Calculated properties

Experiment gives BaAl4 (I4/mmm) a density of 3.54 g/cm³ (X-ray density) and a = 4.566 Å (BaAl4 type). BaAl₄ (space group I4/mmm) was studied in GGA-PBE, where its D_calc equals 3.444 g/cc, its mean nearest-neighbour distance equals 2.867 Å, its length of lattice vector a equals 4.573 Å, its unit-cell parameter c equals 11.31 Å and its ⟨d⟩ from the Ba site to its 16 NNs equals 3.569 Å.
Al₈P₃NAs₄ (space group R3m) was studied in GGA-PBEsol, where its D_calc equals 3.232 g/cc, its mean nearest-neighbour distance equals 2.254 Å, its length of lattice vector a equals 7.669 Å and its unit-cell parameter c equals 18.84 Å.